First-principles data

## Sn7Si5 [P3m1]
PBEsol results
mean density of states in a window of roughly ±0.4 eV centred on EF: 0.138 states/eV per atom

## Al2YScO6 [P3m1]
PBE results
formation enthalpy: -2.9 eV atom⁻¹

## hexagonal Si₃P₄ [P6₃]
revPBE+D3(BJ) results
remark: doubtful: it includes the strain energy of another functional's geometry
E − E(I-43d): 83.89 meV per atom

## monoclinic Ga₃NPAs [Cm], ε_biax = +2% in the (001) plane, all other strains zero
PBEsol results
average nearest-neighbor distance ⟨dNN⟩: 2.138 Å
distance from gallium to the closest atom in its first coordination shell: 1.971 Å
maximum first-shell bond length around gallium: 2.472 Å